We ran r2SCAN on an O atom (bonded to 2 Ga and 1 Zn; 2.87 Å from the defect) at an O vacancy holding one H (charge -1; as H on metal; the missing O was bonded to 2 In, 1 Ga and 1 Zn; nearest metals In at 1.9 Å, Ga at 1.9 Å, Zn at 2.0 Å, In at 2.7 Å and Ga at 3.6 Å) in InGaZnO4 quenched into the amorphous state at 270 K ps⁻¹ (remark: such values missed their lab check; a learned potential made the glass; it may ionize in a larger cell; metals trap two of the electrons, and in HSE06 such forms are almost never as stable as charge +1) and found that its quadrupole coupling C_Q of ¹⁷O is 5.69 MHz and its field-gradient asymmetry η is 0.70.